First-principles data

Compound & Symmetry & Method & Volume [Å³ per atom] \\
\hline
Pb₄(CO₃)Br₆·H₂O & P2₁/m & r²SCAN+rVV10 & 20.8 \\